DFT-LDA gives ScMnSe$_{3}$ (C2/m, No. 12) a magnetic moment of 0.00 μB/atom.